Computed values

monoclinic TaNbO$_2$Cl$_4$ [Cm]; r2SCAN+rVV10; net magnetic moment μ 0.00 Bohr magnetons per atom
orthorhombic LaCoSi$_2$ [Cmcm]; linear response in PBEsol; electron-phonon coupling constant λ 0.53
hexagonal Ba$_2$MgBr$_6$ [P-62m]; r2SCAN+rVV10; formation energy per atom -2.15 eV per atom
Cs4MoO5 [I4]; r2SCAN, of the electrons alone, at long wavelengths; n 1.805; linear birefringence 0.118
orthorhombic Sc(SCN)Cl$_2$ [Pmc2$_1$]; r2SCAN+rVV10; net magnetic moment μ 0.00 Bohr magnetons per atom
KPt5(CN)11 [C2]; HSE06, on the structure from r2SCAN; ion-clamped dielectric constant from the HSE06 hybrid functional 3.11
Ag2CuAuI4 [I-4]; r2SCAN+rVV10; V/N 32.0 A^3/atom
K2UZrO6 [Fm-3m]; r²SCAN; mass per unit volume 5.68 g/cm3; E$_{compound}$ − E$_{competing}$ phases -4 meV/atom; cohesion energy 6.11 eV per atom